r²SCAN+U gives K3Cr4F12 (Pmm2, No. 25) a volume per atom of 14.4 Å^3/atom.
r2SCAN gives K4Sb3AsO12 (R-3m, No. 166) a formation energy from the elements of -1.68 eV atom⁻¹.
r2SCAN predicts that BaMn4Sn2 (P4_2/mnm, No. 136) has a formation energy from the elements of -0.20 eV atom⁻¹.
r²SCAN+D4 predicts that LuOCl (Pmmn, No. 59) has a density of 6.01 g/cm^3 and an energy relative to the most stable decomposition products of 63 meV/atom.